Relaxed structures from a DFT study of an N vacancy near the interface of pseudomorphic Al0.5Ga0.5N on GaN(0001)

They can include metastable forms and reference structures, such as a clean host or a free molecule. Learned potentials proposed many of the starting structures, and made any amorphous part.

A periodic cell (Al40Ga120N159, charge -1), relaxed in r2SCAN:
319
Lattice="12.7344 0 0 0 11.0283 0 0 0 25.6158" pbc="T T T"
N 6.351 1.847 0.73
N 9.53 1.846 0.679
N 3.175 1.851 0.674
N 12.716 1.856 0.716
N 1.579 4.607 0.68
N 4.765 4.609 0.732
N 7.941 4.602 0.683
N 11.129 4.606 0.725
N 3.172 7.363 0.722
N 6.349 7.361 0.687
N 9.537 7.361 0.725
N 12.721 7.353 0.672
N 1.575 10.123 0.718
N 4.758 10.118 0.676
N 7.939 10.119 0.728
N 11.117 10.12 0.669
Ga 1.582 0.944 1.333
Ga 4.753 0.92 1.349
Ga 11.121 0.927 1.334
Ga 3.165 3.684 1.347
Ga 9.531 3.682 1.343
Ga 1.578 6.443 1.348
Ga 7.938 6.438 1.345
Ga 3.172 9.204 1.348
Ga 12.704 9.192 1.32
Ga 7.946 0.931 1.358
Ga 6.356 3.686 1.361
Ga 12.728 3.695 1.353
Ga 4.762 6.45 1.367
Ga 11.134 6.446 1.353
Ga 6.338 9.198 1.353
Ga 9.535 9.202 1.351
N 4.75 0.917 3.305
N 7.936 0.931 3.309
N 11.12 0.934 3.288
N 1.572 0.961 3.271
N 3.166 3.691 3.301
N 6.348 3.682 3.313
N 9.532 3.686 3.299
N 12.724 3.705 3.303
N 7.938 6.439 3.301
N 11.127 6.447 3.303
N 1.584 6.454 3.304
N 4.75 6.455 3.319
N 3.15 9.212 3.29
N 6.328 9.202 3.309
N 9.52 9.201 3.3
N 12.687 9.191 3.262
Ga 9.529 1.848 3.941
Ga 3.168 1.851 3.942
Ga 12.712 1.862 3.926
Ga 4.756 4.612 3.948
Ga 7.94 4.601 3.948
Ga 11.125 4.61 3.94
Ga 9.532 7.362 3.939
Ga 12.722 7.365 3.938
Ga 1.539 10.141 3.871
Ga 7.926 10.117 3.942
Ga 11.114 10.123 3.928
Ga 6.337 1.839 3.954
Ga 1.583 4.621 3.955
Ga 3.163 7.395 3.976
Ga 6.349 7.363 3.951
Ga 4.727 10.109 3.978
N 1.459 10.189 5.77
N 3.172 1.848 5.893
N 6.329 1.827 5.911
N 9.523 1.848 5.893
N 12.695 1.887 5.877
N 1.591 4.632 5.912
N 4.762 4.611 5.898
N 7.941 4.593 5.901
N 11.125 4.614 5.893
N 3.174 7.43 5.938
N 6.361 7.354 5.898
N 9.538 7.359 5.894
N 12.731 7.363 5.89
N 4.699 10.085 5.937
N 7.919 10.113 5.892
N 11.088 10.129 5.876
Ga 7.934 0.918 6.536
Ga 11.123 0.936 6.52
Ga 1.55 0.957 6.495
Ga 3.177 3.684 6.539
Ga 6.345 3.669 6.541
Ga 9.541 3.683 6.532
Ga 12.728 3.713 6.535
Ga 7.949 6.433 6.535
Ga 4.758 6.457 6.548
Ga 11.14 6.45 6.532
Ga 6.325 9.19 6.545
Ga 9.516 9.199 6.532
Ga 12.686 9.213 6.493
Ga 4.738 0.883 6.573
Ga 1.613 6.483 6.571
Ga 2.987 9.306 6.654
N 1.566 0.965 8.449
N 12.698 9.193 8.446
N 4.74 0.771 8.528
N 7.961 0.904 8.492
N 11.143 0.934 8.475
N 6.371 3.613 8.498
N 0.027 3.72 8.491
N 3.2 3.656 8.492
N 9.567 3.672 8.486
N 4.847 6.372 8.488
N 8 6.401 8.489
N 11.179 6.439 8.488
N 1.712 6.528 8.526
N 6.435 9.152 8.484
N 9.564 9.187 8.487
Ga 1.684 10.064 8.841
Ga 3.187 1.797 9.109
Ga 6.332 1.756 9.126
Ga 9.549 1.835 9.116
Ga 0.003 1.861 9.109
Ga 1.643 4.649 9.118
Ga 4.792 4.562 9.127
Ga 7.963 4.563 9.118
Ga 11.156 4.605 9.12
Ga 6.412 7.322 9.12
Ga 9.579 7.347 9.116
Ga 0.055 7.372 9.106
Ga 7.974 10.096 9.126
Ga 11.155 10.12 9.107
Ga 3.409 7.523 9.202
Ga 4.725 9.821 9.199
N 1.652 10.075 10.947
N 0.013 1.826 11.07
N 3.204 1.828 11.07
N 6.38 1.819 11.086
N 9.565 1.829 11.075
N 1.61 4.587 11.075
N 4.793 4.573 11.091
N 7.976 4.581 11.077
N 11.156 4.586 11.082
N 0.025 7.343 11.068
N 6.397 7.335 11.086
N 9.57 7.341 11.079
N 7.984 10.094 11.09
N 11.171 10.106 11.066
N 3.208 7.312 11.168
N 4.822 10.104 11.161
Ga 1.616 0.874 11.644
Ga 4.788 0.906 11.722
Ga 7.974 0.905 11.707
Ga 11.158 0.91 11.705
Ga 0.022 3.665 11.695
Ga 3.194 3.659 11.711
Ga 6.385 3.657 11.704
Ga 9.566 3.665 11.713
Ga 1.608 6.418 11.72
Ga 4.808 6.409 11.73
Ga 7.981 6.418 11.716
Ga 11.169 6.431 11.698
Ga 0.054 9.192 11.656
Ga 3.209 9.175 11.705
Ga 6.399 9.17 11.74
Ga 9.583 9.182 11.701
N 1.636 0.918 13.626
N 4.758 0.9 13.699
N 8.005 0.928 13.665
N 11.124 0.894 13.678
N 3.163 3.648 13.686
N 9.535 3.649 13.685
N 0.045 3.684 13.655
N 6.415 3.683 13.665
N 1.568 6.402 13.697
N 4.832 6.435 13.686
N 7.948 6.404 13.689
N 11.19 6.445 13.658
N 3.224 9.202 13.673
N 6.362 9.156 13.709
N 9.602 9.199 13.66
N 12.727 9.169 13.652
Al 11.166 10.101 14.246
Ga 0.021 1.825 14.255
Al 3.19 1.826 14.252
Ga 6.381 1.829 14.277
Al 9.566 1.83 14.26
Al 1.603 4.586 14.261
Ga 4.79 4.579 14.278
Al 7.974 4.585 14.263
Ga 11.16 4.589 14.268
Ga 3.198 7.343 14.266
Al 6.389 7.339 14.276
Ga 9.57 7.345 14.271
Al 0.016 7.352 14.251
Ga 1.606 10.102 14.268
Al 4.79 10.101 14.256
Ga 7.981 10.101 14.278
N 11.122 10.084 16.15
N 0.04 1.849 16.224
N 3.154 1.811 16.155
N 6.407 1.85 16.241
N 9.528 1.814 16.159
N 1.567 4.569 16.161
N 4.813 4.602 16.241
N 7.936 4.569 16.163
N 11.182 4.608 16.232
N 6.347 7.325 16.172
N 12.709 7.333 16.154
N 3.223 7.363 16.235
N 9.591 7.364 16.235
N 1.628 10.123 16.234
N 4.753 10.084 16.16
N 8.002 10.122 16.241
Al 1.602 0.916 16.794
Ga 4.773 0.909 16.796
Al 7.973 0.917 16.798
Ga 11.146 0.908 16.793
Al 0.012 3.672 16.791
Ga 3.182 3.663 16.799
Al 6.38 3.672 16.8
Ga 9.553 3.667 16.799
Ga 1.592 6.425 16.794
Al 4.787 6.428 16.796
Ga 7.963 6.422 16.805
Al 11.157 6.432 16.793
Ga 0.001 9.182 16.798
Al 3.196 9.187 16.791
Ga 6.369 9.181 16.8
Al 9.568 9.188 16.794
N 1.629 0.938 18.691
N 7.998 0.938 18.694
N 0.037 3.693 18.689
N 6.406 3.695 18.695
N 4.813 6.451 18.693
N 11.182 6.452 18.69
N 3.221 9.209 18.689
N 9.591 9.209 18.691
N 4.745 0.899 18.761
N 11.114 0.898 18.758
N 3.154 3.655 18.762
N 9.522 3.656 18.762
N 1.562 6.413 18.759
N 7.932 6.412 18.766
N 6.339 9.17 18.764
N 12.705 9.17 18.761
Ga 0.009 1.841 19.329
Al 3.181 1.834 19.329
Ga 6.377 1.841 19.33
Al 9.549 1.834 19.329
Al 1.589 4.591 19.326
Ga 4.785 4.598 19.331
Al 7.958 4.591 19.332
Ga 11.153 4.598 19.328
Al 6.365 7.348 19.329
Al 12.733 7.348 19.328
Ga 3.193 7.355 19.327
Ga 9.562 7.355 19.33
Ga 1.602 10.112 19.328
Al 4.773 10.106 19.328
Ga 7.97 10.112 19.33
Al 11.141 10.106 19.329
N 3.145 1.82 21.222
N 9.512 1.82 21.222
N 1.554 4.577 21.219
N 7.92 4.576 21.225
N 6.329 7.333 21.223
N 12.696 7.333 21.221
N 4.737 10.09 21.221
N 11.103 10.091 21.222
N 0.028 1.859 21.291
N 6.395 1.859 21.293
N 4.804 4.615 21.293
N 11.171 4.616 21.291
N 3.212 7.372 21.291
N 9.579 7.372 21.293
N 1.62 10.13 21.291
N 7.987 10.13 21.292
Al 1.593 0.925 21.862
Ga 4.763 0.916 21.862
Al 7.959 0.924 21.864
Ga 11.129 0.917 21.86
Al 0.001 3.683 21.862
Ga 3.171 3.674 21.862
Al 6.367 3.681 21.866
Ga 9.538 3.673 21.864
Ga 1.58 6.43 21.86
Al 4.777 6.438 21.864
Ga 7.946 6.43 21.865
Al 11.143 6.438 21.862
Al 3.184 9.195 21.862
Ga 6.354 9.187 21.863
Al 9.55 9.195 21.863
Ga 12.722 9.187 21.86
N 1.619 0.948 23.756
N 4.733 0.905 23.819
N 7.984 0.945 23.759
N 11.097 0.907 23.817
N 0.028 3.706 23.755
N 3.142 3.665 23.82
N 6.394 3.702 23.761
N 9.507 3.662 23.821
N 1.55 6.419 23.817
N 7.914 6.419 23.823
N 4.804 6.46 23.758
N 11.169 6.459 23.756
N 3.211 9.217 23.755
N 6.323 9.175 23.821
N 9.574 9.216 23.756
N 12.689 9.176 23.818
Al 3.174 1.845 24.396
Ga 6.361 1.847 24.396
Al 9.536 1.843 24.4
Ga 12.728 1.851 24.386
Al 1.581 4.602 24.4
Ga 4.772 4.606 24.398
Al 7.946 4.599 24.403
Ga 11.138 4.604 24.392
Ga 3.18 7.361 24.391
Al 6.354 7.357 24.405
Ga 9.546 7.361 24.392
Al 12.723 7.354 24.395
Ga 1.587 10.119 24.387
Al 4.763 10.114 24.398
Ga 7.951 10.118 24.395
Al 11.126 10.115 24.393

A periodic cell (Al40Ga120N159, net moment 1 μB), relaxed in r2SCAN:
319
Lattice="12.7344 0 0 0 11.0283 0 0 0 25.6158" pbc="T T T"
N 0.001 1.828 0.73
N 3.181 1.825 0.684
N 6.367 1.828 0.73
N 9.548 1.829 0.684
N 1.588 4.582 0.676
N 4.777 4.584 0.722
N 7.956 4.587 0.682
N 11.143 4.589 0.727
N 3.184 7.342 0.725
N 6.367 7.346 0.679
N 9.551 7.347 0.729
N 12.728 7.346 0.679
N 1.592 10.101 0.727
N 4.773 10.099 0.681
N 7.959 10.102 0.731
N 11.14 10.1 0.685
Ga 4.769 0.904 1.343
Ga 11.136 0.907 1.342
Ga 0.003 3.669 1.349
Ga 3.177 3.663 1.333
Ga 6.373 3.669 1.349
Ga 9.544 3.665 1.339
Ga 1.58 6.418 1.326
Ga 4.785 6.424 1.338
Ga 7.953 6.423 1.338
Ga 3.188 9.184 1.345
Ga 6.359 9.181 1.343
Ga 12.729 9.18 1.342
Ga 1.596 0.91 1.355
Ga 7.964 0.913 1.354
Ga 11.146 6.429 1.35
Ga 9.555 9.186 1.356
N 1.594 0.9 3.313
N 4.771 0.898 3.306
N 7.96 0.907 3.309
N 11.138 0.905 3.302
N 3.18 3.661 3.291
N 6.371 3.661 3.302
N 9.547 3.665 3.299
N 12.732 3.661 3.302
N 1.577 6.413 3.28
N 4.787 6.415 3.288
N 7.957 6.423 3.298
N 11.142 6.425 3.305
N 0.002 9.182 3.305
N 3.184 9.171 3.299
N 6.358 9.182 3.306
N 9.551 9.184 3.312
Ga 3.183 1.827 3.937
Ga 6.365 1.823 3.935
Ga 9.55 1.829 3.94
Ga 12.733 1.823 3.935
Ga 1.589 4.58 3.928
Ga 4.776 4.579 3.925
Ga 7.958 4.586 3.937
Ga 11.141 4.585 3.933
Ga -0.001 7.343 3.935
Ga 3.181 7.32 3.892
Ga 6.367 7.344 3.935
Ga 9.549 7.343 3.936
Ga 1.602 10.088 3.947
Ga 7.953 10.098 3.944
Ga 11.145 10.098 3.947
Ga 4.762 10.088 3.953
N 3.182 7.272 5.829
N 0.002 1.819 5.892
N 3.183 1.829 5.89
N 6.362 1.819 5.892
N 9.55 1.83 5.897
N 1.585 4.57 5.883
N 4.78 4.571 5.881
N 7.957 4.589 5.894
N 11.142 4.588 5.892
N 6.366 7.349 5.891
N 9.549 7.347 5.893
N 12.733 7.349 5.891
N 1.622 10.079 5.921
N 4.74 10.079 5.926
N 7.947 10.097 5.906
N 11.151 10.097 5.907
Ga 1.599 0.905 6.528
Ga 4.766 0.905 6.53
Ga 7.956 0.911 6.531
Ga 11.143 0.911 6.531
Ga 3.183 3.667 6.52
Ga 6.367 3.661 6.525
Ga 9.55 3.672 6.527
Ga 12.731 3.66 6.525
Ga 1.581 6.406 6.505
Ga 4.783 6.406 6.504
Ga 7.957 6.43 6.526
Ga 11.142 6.429 6.526
Ga 0.017 9.184 6.547
Ga 6.347 9.184 6.547
Ga 9.549 9.185 6.533
Ga 3.178 9.07 6.567
N 7.956 0.926 8.488
N 11.143 0.924 8.486
N 1.593 0.951 8.481
N 4.774 0.955 8.48
N 3.182 3.694 8.475
N 6.367 3.687 8.484
N 9.55 3.686 8.484
N 12.731 3.683 8.484
N 1.58 6.431 8.46
N 4.782 6.435 8.462
N 7.953 6.453 8.483
N 11.145 6.452 8.485
N 0.078 9.221 8.505
N 6.287 9.221 8.506
N 9.549 9.205 8.493
Ga 3.179 7.415 8.985
Ga 9.551 1.844 9.118
Ga 12.728 1.847 9.122
Ga 3.184 1.865 9.118
Ga 6.369 1.85 9.123
Ga 1.593 4.604 9.113
Ga 4.771 4.605 9.115
Ga 7.958 4.611 9.114
Ga 11.142 4.609 9.116
Ga 0.012 7.372 9.113
Ga 6.355 7.373 9.113
Ga 9.548 7.364 9.12
Ga 7.929 10.118 9.123
Ga 11.169 10.118 9.12
Ga 1.72 10.155 9.16
Ga 4.649 10.161 9.162
N 3.18 7.398 10.995
N 3.185 1.859 11.075
N 6.364 1.854 11.081
N 9.552 1.85 11.073
N 12.732 1.853 11.08
N 1.595 4.615 11.067
N 4.77 4.613 11.072
N 7.961 4.61 11.069
N 11.139 4.607 11.075
N -0.001 7.368 11.067
N 6.37 7.369 11.068
N 9.547 7.363 11.078
N 1.583 10.128 11.116
N 4.784 10.132 11.114
N 7.955 10.12 11.079
N 11.145 10.123 11.073
Ga 1.593 0.944 11.718
Ga 4.772 0.944 11.73
Ga 7.958 0.933 11.707
Ga 11.141 0.93 11.717
Ga 0.001 3.695 11.703
Ga 3.18 3.695 11.715
Ga 6.367 3.696 11.703
Ga 9.548 3.687 11.713
Ga 7.954 6.444 11.713
Ga 11.144 6.446 11.703
Ga 1.6 6.46 11.685
Ga 4.764 6.463 11.674
Ga 3.185 9.209 11.714
Ga 6.369 9.201 11.72
Ga 9.551 9.204 11.702
Ga 12.728 9.2 11.719
N 4.8 6.468 13.636
N 4.743 0.918 13.692
N 7.989 0.949 13.66
N 11.111 0.912 13.683
N 1.623 0.953 13.668
N 0.031 3.708 13.656
N 3.152 3.672 13.681
N 6.397 3.708 13.657
N 9.519 3.669 13.681
N 1.566 6.431 13.661
N 7.926 6.426 13.68
N 11.174 6.463 13.656
N 3.214 9.217 13.665
N 6.338 9.182 13.687
N 9.582 9.22 13.657
N 12.7 9.182 13.686
Al 9.55 1.849 14.264
Ga -0.001 1.853 14.278
Al 3.183 1.854 14.27
Ga 6.369 1.853 14.279
Al 1.592 4.612 14.256
Ga 4.775 4.614 14.268
Al 7.959 4.607 14.262
Ga 11.143 4.607 14.274
Al 0.002 7.362 14.258
Ga 3.184 7.363 14.276
Al 6.363 7.362 14.258
Ga 9.551 7.364 14.273
Ga 1.591 10.121 14.276
Al 4.776 10.121 14.264
Ga 7.96 10.12 14.277
Al 11.141 10.119 14.265
N 3.15 1.829 16.164
N 9.517 1.827 16.159
N 0.028 1.864 16.236
N 6.397 1.864 16.236
N 1.558 4.587 16.154
N 4.804 4.623 16.229
N 7.926 4.584 16.158
N 11.171 4.62 16.233
N 6.331 7.339 16.155
N 12.702 7.339 16.155
N 3.212 7.376 16.234
N 9.579 7.377 16.233
N 1.62 10.135 16.235
N 4.742 10.099 16.16
N 7.988 10.134 16.236
N 11.108 10.098 16.16
Al 1.595 0.93 16.8
Ga 4.767 0.923 16.805
Al 7.963 0.929 16.8
Ga 11.133 0.922 16.805
Al 0.004 3.688 16.798
Ga 3.175 3.683 16.802
Al 6.37 3.688 16.798
Ga 9.542 3.679 16.804
Ga 1.583 6.436 16.804
Al 4.779 6.443 16.8
Ga 7.949 6.436 16.802
Al 11.146 6.443 16.797
Al 3.187 9.2 16.798
Ga 6.358 9.192 16.802
Al 9.554 9.2 16.8
Ga 12.726 9.192 16.802
N 1.625 0.943 18.694
N 7.993 0.943 18.694
N 0.035 3.701 18.692
N 6.401 3.701 18.693
N 4.809 6.457 18.693
N 11.177 6.458 18.692
N 3.217 9.214 18.693
N 9.585 9.214 18.694
N 4.743 0.904 18.764
N 11.109 0.904 18.764
N 3.151 3.663 18.762
N 9.518 3.661 18.763
N 1.559 6.418 18.763
N 7.926 6.418 18.762
N 6.334 9.175 18.762
N 12.701 9.175 18.762
Ga 0.006 1.846 19.334
Al 3.178 1.839 19.331
Ga 6.374 1.846 19.334
Al 9.545 1.839 19.334
Al 1.586 4.596 19.333
Ga 4.782 4.603 19.334
Al 7.954 4.596 19.332
Ga 11.149 4.603 19.333
Ga 3.19 7.36 19.334
Al 6.362 7.353 19.333
Ga 9.557 7.36 19.333
Al 12.729 7.353 19.332
Ga 1.598 10.117 19.333
Al 4.77 10.11 19.332
Ga 7.966 10.117 19.334
Al 11.137 10.11 19.333
N 3.147 1.817 21.224
N 9.514 1.817 21.226
N 1.555 4.574 21.225
N 7.923 4.574 21.224
N 6.331 7.332 21.225
N 12.697 7.331 21.225
N 4.739 10.088 21.224
N 11.106 10.088 21.225
N 0.03 1.856 21.295
N 6.398 1.856 21.295
N 4.806 4.613 21.295
N 11.173 4.613 21.295
N 3.214 7.37 21.295
N 9.581 7.37 21.295
N 1.622 10.127 21.295
N 7.99 10.127 21.295
Al 1.595 0.921 21.865
Ga 4.766 0.913 21.864
Al 7.963 0.921 21.867
Ga 11.133 0.913 21.866
Al 0.003 3.677 21.865
Ga 3.174 3.669 21.864
Al 6.371 3.677 21.865
Ga 9.541 3.67 21.865
Ga 1.581 6.427 21.864
Al 4.779 6.435 21.865
Ga 7.949 6.427 21.864
Al 11.146 6.435 21.865
Al 3.187 9.192 21.865
Ga 6.358 9.185 21.864
Al 9.554 9.192 21.866
Ga 12.724 9.185 21.864
N 1.627 0.935 23.76
N 4.74 0.894 23.823
N 7.994 0.935 23.762
N 11.107 0.894 23.825
N 3.148 3.65 23.822
N 0.034 3.691 23.76
N 6.404 3.691 23.76
N 9.515 3.652 23.824
N 1.555 6.409 23.823
N 4.811 6.45 23.76
N 7.924 6.409 23.823
N 11.177 6.45 23.76
N 3.219 9.207 23.76
N 6.332 9.167 23.823
N 9.585 9.207 23.762
N 12.698 9.167 23.823
Ga 0.004 1.835 24.393
Al 3.18 1.83 24.4
Ga 6.371 1.835 24.393
Al 9.547 1.831 24.401
Al 1.587 4.587 24.395
Ga 4.78 4.591 24.387
Al 7.956 4.589 24.399
Ga 11.146 4.594 24.391
Al 6.365 7.347 24.398
Al 12.729 7.347 24.397
Ga 3.188 7.35 24.388
Ga 9.555 7.351 24.392
Ga 1.595 10.107 24.39
Al 4.772 10.103 24.398
Ga 7.963 10.107 24.394
Al 11.139 10.103 24.401

A periodic cell (Al40Ga120N159, charge +1), relaxed in r2SCAN:
319
Lattice="12.7344 0 0 0 11.0283 0 0 0 25.6158" pbc="T T T"
N 0.001 1.84 0.73
N 3.181 1.838 0.686
N 6.368 1.84 0.73
N 9.548 1.838 0.684
N 1.589 4.595 0.685
N 4.777 4.597 0.73
N 7.957 4.595 0.683
N 11.143 4.597 0.729
N 3.185 7.354 0.733
N 6.365 7.352 0.685
N 9.552 7.354 0.729
N 12.732 7.352 0.685
N 1.593 10.111 0.733
N 4.773 10.109 0.687
N 7.96 10.111 0.73
N 11.14 10.109 0.685
Ga 1.595 0.924 1.346
Ga 4.77 0.918 1.333
Ga 7.964 0.923 1.346
Ga 11.136 0.917 1.334
Ga 0.003 3.68 1.346
Ga 3.178 3.675 1.334
Ga 6.372 3.68 1.346
Ga 9.545 3.674 1.333
Ga 1.585 6.431 1.333
Ga 4.781 6.437 1.345
Ga 7.954 6.43 1.333
Ga 11.146 6.436 1.345
Ga 3.188 9.194 1.344
Ga 6.363 9.188 1.333
Ga 9.555 9.194 1.346
Ga 12.727 9.188 1.333
N 1.593 0.921 3.309
N 4.772 0.919 3.302
N 7.96 0.921 3.306
N 11.14 0.919 3.299
N 0.001 3.678 3.306
N 3.181 3.677 3.299
N 6.368 3.678 3.306
N 9.548 3.676 3.297
N 1.589 6.433 3.301
N 4.776 6.436 3.309
N 7.956 6.432 3.297
N 11.143 6.435 3.305
N 3.184 9.193 3.313
N 6.364 9.19 3.302
N 9.552 9.192 3.306
N 12.731 9.19 3.301
Ga 3.184 1.842 3.93
Ga 6.368 1.84 3.928
Ga 9.551 1.84 3.931
Ga 12.73 1.84 3.927
Ga 1.591 4.595 3.931
Ga 4.775 4.594 3.927
Ga 7.96 4.596 3.931
Ga 11.14 4.595 3.927
Ga 3.182 7.349 3.914
Ga 6.371 7.352 3.93
Ga 9.549 7.352 3.927
Ga 12.731 7.352 3.93
Ga 1.586 10.112 3.915
Ga 4.779 10.113 3.919
Ga 7.96 10.111 3.928
Ga 11.14 10.112 3.931
N 0.001 1.837 5.892
N 3.183 1.841 5.892
N 6.364 1.837 5.892
N 9.55 1.838 5.892
N 1.592 4.599 5.893
N 4.774 4.599 5.891
N 7.958 4.594 5.892
N 11.142 4.594 5.89
N 3.182 7.355 5.904
N 6.368 7.353 5.891
N 9.55 7.352 5.889
N 12.733 7.353 5.891
N 1.592 10.109 5.904
N 4.773 10.11 5.907
N 7.956 10.11 5.892
N 11.144 10.11 5.894
Ga 3.182 9.191 6.443
Ga 1.592 0.93 6.519
Ga 4.774 0.93 6.52
Ga 7.959 0.92 6.521
Ga 11.141 0.921 6.522
Ga 3.183 3.681 6.52
Ga 6.367 3.677 6.52
Ga 9.55 3.676 6.522
Ga 12.732 3.677 6.52
Ga 1.581 6.431 6.52
Ga 4.784 6.431 6.519
Ga 7.962 6.431 6.521
Ga 11.138 6.43 6.521
Ga 6.375 9.185 6.519
Ga 9.549 9.189 6.52
Ga 12.725 9.185 6.52
N 1.605 0.903 8.48
N 4.76 0.904 8.478
N 7.954 0.919 8.481
N 11.145 0.918 8.479
N 0.007 3.676 8.482
N 3.183 3.679 8.478
N 6.357 3.677 8.482
N 9.55 3.675 8.479
N 7.956 6.433 8.478
N 11.144 6.432 8.48
N 1.6 6.454 8.478
N 4.766 6.455 8.479
N 0.019 9.188 8.478
N 6.347 9.187 8.477
N 9.55 9.189 8.482
Ga 3.184 1.846 9.12
Ga 6.367 1.837 9.12
Ga 9.551 1.84 9.116
Ga 12.73 1.836 9.12
Ga 1.596 4.597 9.119
Ga 4.769 4.596 9.121
Ga 7.959 4.593 9.116
Ga 11.14 4.592 9.118
Ga 6.374 7.35 9.12
Ga 9.549 7.348 9.119
Ga 12.728 7.349 9.12
Ga 3.181 7.357 9.123
Ga 1.589 10.108 9.123
Ga 4.777 10.111 9.121
Ga 7.958 10.114 9.12
Ga 11.141 10.114 9.118
N 0 1.835 11.072
N 3.185 1.843 11.067
N 6.36 1.835 11.072
N 9.552 1.837 11.068
N 1.595 4.601 11.067
N 4.77 4.598 11.073
N 7.959 4.595 11.068
N 11.14 4.592 11.073
N 9.547 7.35 11.073
N 0 7.353 11.067
N 3.18 7.364 11.063
N 6.37 7.353 11.067
N 1.599 10.103 11.063
N 4.766 10.105 11.058
N 7.953 10.107 11.072
N 11.146 10.11 11.066
Ga 1.594 0.926 11.707
Ga 4.77 0.924 11.718
Ga 7.96 0.92 11.707
Ga 11.139 0.918 11.718
Ga 0 3.678 11.707
Ga 3.181 3.68 11.72
Ga 6.368 3.678 11.707
Ga 9.548 3.674 11.717
Ga 1.583 6.433 11.718
Ga 4.782 6.435 11.707
Ga 7.959 6.429 11.719
Ga 11.14 6.431 11.708
Ga 3.184 9.192 11.724
Ga 6.368 9.185 11.717
Ga 9.551 9.189 11.706
Ga 12.727 9.184 11.717
N 1.623 0.935 13.652
N 4.743 0.899 13.675
N 7.989 0.938 13.655
N 11.111 0.901 13.678
N 0.032 3.695 13.654
N 3.152 3.658 13.679
N 6.397 3.695 13.654
N 9.519 3.658 13.679
N 1.562 6.417 13.676
N 7.926 6.416 13.679
N 4.804 6.454 13.652
N 11.174 6.452 13.655
N 3.215 9.209 13.66
N 6.333 9.174 13.675
N 9.582 9.209 13.654
N 12.705 9.174 13.675
Ga 0 1.84 14.279
Al 3.183 1.838 14.267
Ga 6.369 1.84 14.279
Al 9.55 1.839 14.266
Al 1.591 4.595 14.267
Ga 4.776 4.596 14.28
Al 7.959 4.595 14.266
Ga 11.143 4.596 14.279
Al -0.001 7.353 14.266
Ga 3.184 7.352 14.284
Al 6.367 7.353 14.266
Ga 9.552 7.353 14.279
Ga 1.591 10.111 14.284
Al 4.776 10.11 14.271
Ga 7.96 10.111 14.279
Al 11.142 10.11 14.266
N 3.15 1.819 16.157
N 9.517 1.819 16.158
N 0.03 1.856 16.233
N 6.395 1.856 16.233
N 1.558 4.577 16.158
N 4.804 4.614 16.233
N 7.925 4.576 16.158
N 11.172 4.613 16.233
N 6.333 7.334 16.157
N 12.701 7.334 16.157
N 3.213 7.37 16.235
N 9.58 7.37 16.233
N 1.621 10.127 16.235
N 4.742 10.091 16.16
N 7.987 10.127 16.233
N 11.11 10.09 16.157
Al 1.596 0.923 16.805
Ga 4.767 0.915 16.81
Al 7.963 0.922 16.803
Ga 11.134 0.915 16.808
Al 0.004 3.679 16.803
Ga 3.175 3.672 16.808
Al 6.371 3.679 16.803
Ga 9.542 3.672 16.808
Ga 1.582 6.429 16.81
Al 4.78 6.437 16.805
Ga 7.95 6.429 16.808
Al 11.146 6.436 16.803
Al 3.188 9.194 16.806
Ga 6.359 9.186 16.81
Al 9.555 9.193 16.803
Ga 12.725 9.186 16.81
N 1.626 0.94 18.696
N 7.993 0.94 18.695
N 0.035 3.697 18.695
N 6.401 3.697 18.695
N 4.81 6.454 18.696
N 11.177 6.454 18.695
N 3.218 9.211 18.697
N 9.585 9.211 18.695
N 4.742 0.901 18.766
N 11.11 0.901 18.764
N 3.151 3.658 18.765
N 9.518 3.658 18.765
N 1.559 6.415 18.766
N 7.926 6.415 18.764
N 6.334 9.172 18.765
N 12.702 9.172 18.765
Ga 0.007 1.843 19.338
Al 3.178 1.836 19.337
Ga 6.374 1.843 19.338
Al 9.546 1.836 19.336
Al 1.587 4.593 19.337
Ga 4.782 4.6 19.338
Al 7.954 4.593 19.336
Ga 11.15 4.6 19.337
Ga 3.191 7.357 19.339
Al 6.362 7.35 19.337
Ga 9.558 7.357 19.337
Al 12.729 7.35 19.337
Ga 1.599 10.114 19.339
Al 4.77 10.107 19.337
Ga 7.966 10.114 19.337
Al 11.137 10.107 19.336
N 3.148 1.818 21.229
N 9.515 1.818 21.227
N 1.556 4.575 21.228
N 7.923 4.575 21.227
N 6.331 7.332 21.229
N 12.698 7.332 21.229
N 4.739 10.089 21.229
N 11.107 10.089 21.228
N 0.031 1.857 21.298
N 6.398 1.857 21.298
N 4.806 4.614 21.299
N 11.173 4.614 21.298
N 3.214 7.371 21.299
N 9.581 7.371 21.298
N 1.623 10.128 21.299
N 7.99 10.128 21.298
Al 1.596 0.923 21.868
Ga 4.766 0.915 21.867
Al 7.963 0.922 21.867
Ga 11.133 0.915 21.866
Al 0.004 3.68 21.867
Ga 3.174 3.672 21.867
Al 6.371 3.68 21.867
Ga 9.541 3.672 21.865
Ga 1.582 6.429 21.867
Al 4.779 6.437 21.868
Ga 7.95 6.429 21.866
Al 11.146 6.437 21.867
Al 3.187 9.194 21.869
Ga 6.358 9.186 21.867
Al 9.555 9.194 21.867
Ga 12.725 9.186 21.867
N 1.627 0.941 23.765
N 4.74 0.9 23.828
N 7.994 0.941 23.764
N 11.108 0.9 23.827
N 0.035 3.698 23.764
N 3.149 3.657 23.828
N 6.402 3.698 23.764
N 9.516 3.657 23.826
N 1.557 6.414 23.828
N 7.924 6.414 23.826
N 4.811 6.455 23.765
N 11.178 6.455 23.764
N 3.219 9.212 23.766
N 6.332 9.171 23.828
N 9.586 9.212 23.764
N 12.7 9.171 23.828
Ga 0.004 1.842 24.39
Al 3.18 1.837 24.399
Ga 6.372 1.842 24.39
Al 9.547 1.838 24.398
Al 1.588 4.594 24.398
Ga 4.78 4.599 24.39
Al 7.956 4.594 24.398
Ga 11.147 4.599 24.389
Ga 3.188 7.356 24.39
Al 6.364 7.352 24.399
Ga 9.555 7.356 24.389
Al 12.731 7.351 24.399
Ga 1.596 10.113 24.39
Al 4.772 10.109 24.399
Ga 7.964 10.113 24.39
Al 11.139 10.109 24.398
